Simulation summary

A surface Pd atom (bonded to H and 9 Pd; level with the adsorbate-free surface's top heavy atom; one of 5 alike) beside reacted SiH2Cl2 (split into Cl2Si (on Pd) and 2 × H (on Pd)) on uncovered (111) face of palladium (θ = 0.95 nm⁻²) was studied in PBEsol ΔSCF on r²SCAN+rVV10 geometries (remark: its lab check passed, but had no case like this; other products may be lower), where its Pd 3d5/2 binding energy (referenced to the Fermi level, calibrated to one measured line) equals 335.03 eV and its Pd 3d5/2 binding energy shift relative to the substrate peak equals -0.06 eV.